{"formula": "reaction Me-amd* → CH3NC(CH3)NCH2* + H* on Al-terminated NiAl(100)", "case": "Me-amd: N,N'-dimethylacetamidinate", "xc": "RPBE//rev-vdW-DF2", "activation barrier from the adsorbed reactant [eV]": 0.75}
{"formula": "W(CH3)6(ads) → W(CH3)5(ads) + CH3(ads) on Si-terminated WSi2(112) (tetragonal phase) precovered with 14.5×10¹⁴ Si atoms/cm²", "case": "1.24 nm² cell", "xc": "r2SCAN+rVV10//rev-vdW-DF2", "remark": "the same calculation in rev-vdW-DF2 missed its lab check on clean surfaces' barriers; an adsorbed state may be short-lived; the search may have missed a lower arrangement of the layer", "activation barrier from the adsorbed reactant [eV]": 0.69}
{"formula": "reaction Al(dmap)Cl* → Al(dmap)* + Cl* on Al/Cu-terminated η2-CuAl(001) (axes b < c < a)", "case": "dmap: 1-dimethylamino-2-propoxide", "xc": "optB88-vdW//rev-vdW-DF2", "remark": "the same calculation in rev-vdW-DF2 missed its lab check; the saddle has no imaginary mode on a rigid slab", "activation barrier from the adsorbed reactant [eV]": 0.42}
{"formula": "reaction Ru(acac)2(CO)2* → Ru(CH3C(O)CHC(CH2)O)(acac)(CO)2* + H* on Ru(10-11)", "case": "acac: acetylacetonate", "xc": "rev-vdW-DF2", "remark": "this method missed its lab check; close to its periodic image, so may depend on the cell's size", "activation barrier from the adsorbed reactant [eV]": 0.10, "energy of the transition state relative to the gas-phase reactant [eV]": -4.47}
{"formula": "the reaction Al(N(CH3)2)Br* → AlBr* + N(CH3)2* on Al-terminated D023-ZrAl3(110)", "xc": "optB88-vdW//rev-vdW-DF2", "remark": "the same calculation in rev-vdW-DF2 missed its lab check", "activation barrier from the adsorbed reactant [eV]": 0.92}
{"formula": "reaction IrCp(CO)2* → Ir(cyclo[CCHCHCHCH])(CO)2* + H* on Ir(111) precovered with 5.6 NH per nm²", "case": "1.61 nm² cell", "xc": "r2SCAN+rVV10//rev-vdW-DF2", "remark": "the same calculation in rev-vdW-DF2 missed its lab check on clean surfaces' barriers; the layer rearranges into a lower form than its reference; the layer has a lower arrangement that the search missed; counts from the reactant's rearranged layer; the top may be too high, as its layer is in a higher form than the reactant's; the search may have missed a lower arrangement of the layer", "activation barrier from the adsorbed reactant [eV]": 1.46}
{"formula": "CH3OH(ads) → CH3(ads) + OH(ads) on Cl-covered Rh(211), initial Cl coverage 5.6 atoms nm⁻²", "case": "1.07 nm² cell", "xc": "rev-vdW-DF2", "remark": "this method missed its lab check on clean surfaces' barriers", "activation barrier from the adsorbed reactant [eV]": 1.88, "reverse activation barrier from the separately adsorbed products [eV]": 1.66, "energy of the transition state relative to the gas-phase reactant [eV]": 1.14, "energy of the transition state less that on the clean surface, both relative to the gas [eV]": 0.59}
{"formula": "surface reaction BH(ads) → B(ads) + H(ads) on Pt(111)", "xc": "RPBE//rev-vdW-DF2", "activation barrier from the adsorbed reactant [eV]": 0.73}